[PBEsol] Ba2Ga4Se3STe4 [Pm] (remark: doubtful): static dielectric constant = 11.9
[HSE06] FrLi3S2 [P-3m1, #164]: calculated Eg (direct) = 3.723 eV
[PBEsol] C15 TaV2 [Fd-3m, #227], uniaxially strained by -3% along [110], zero transverse strain (remark: without LO-TO splitting): highest phonon wavenumber at q = 0 (without LO–TO splitting) = 395 1/cm
[HISS] Ru2Si [I4/mmm, #139], using the Pt2Si cell parameters: calculated VBM–CBM gap = 0.00 eV
[r2SCAN] Sc2Ni2Ga [Immm, #71]: calculated VBM–CBM gap = 0.00 eV
[HSE12s+SOC] Sn3S [R-3c, #167]: mean atomic volume = 25.9 Å³/atom
[optPBE-vdW] CdGaSn2 [P4/mmm, #123] (remark: without LO-TO splitting): highest phonon wavenumber at q = 0 (without LO–TO splitting) = 111 1/cm
[r2SCAN+D4] In2Ga2AlP5 [Imm2, #44] (remark: doubtful: it includes the strain energy of another functional's geometry): heat of formation = -0.49 eV per atom
[HSE06] BaIr2Co [R3m, #160]: heat of formation = -0.21 eV per atom
[r2SCAN] Co7Cu [Fm-3m, #225]: magnetic moment = 1.62 μB per atom
[PBEsol] Cs2AuP [Cmcm]: average electron effective mass = 0.37 m0
[r2SCAN+rVV10] Sc6Se5S [P-62m, #189] (remark: doubtful: it includes the strain energy of another functional's geometry): E_mix (ref. ScS and ScSe, both P63/mmc) = 5.136 meV atom⁻¹
[HSE06] Pt3S2O2Te2 [Cm, #8] (remark: doubtful: it relaxed to a cell whose proportions differ from the given one's by over 8%): heat of formation = -0.26 eV per atom
[MACE-MPA-0 (machine-learned potential)] GeSiO4 [I-4, #82]: mean atomic volume = 16.3 Å³/atom
[r2SCAN] Ga2Al2P3Sb [R3m, #160]: heat of formation = -0.45 eV per atom
[r2SCAN] Ca2MgO3 [P-3m1, #164]: lattice constant a = 3.257 angstrom, lattice parameter c = 8.000 angstrom, crystal density = 3.445 g/cm³, nearest-neighbor distance averaged over all atoms = 2.284 angstrom
[r2SCAN] SnGe7Pb4 [P3m1, #156] (remark: doubtful): D(E) averaged from about 0.4 eV below to about 0.4 eV above EF = 0.229 states/eV per atom
[PBEsol] SiSn [P-6m2, #187], +0.8% biaxial strain parallel to (0001): strain energy per atom = 1.469 meV atom⁻¹, mean in-plane stress (negative in compression) = 1.140 GPa
[LDA] AgNi2Ga [P4/mmm, #123], using the PdNi2Ga cell parameters: magnetic moment = 0.00 μB per atom
[r2SCAN] InAl2GaAsBi3 [Pm, #6]: mean atomic volume = 31.1 Å³/atom
[PBEsol] Hg3Mg4Se7 [R3, #146]: Debye characteristic temperature from elastic data = 181.3 K
[r2SCAN] Ba3MgAg2 [P4/mmm]: ρ0λ along c = 20.37 10⁻¹⁶ Ω m²
[MS0] MgZr2Rh [P4mm], at 1.5 GPa: mean atomic volume = 19.3 Å³/atom
[HSE06] BeCu2Cl4 [I-42m], at 8 GPa (remark: doubtful: two programs disagree under PBEsol): lattice parameter c = 9.820 angstrom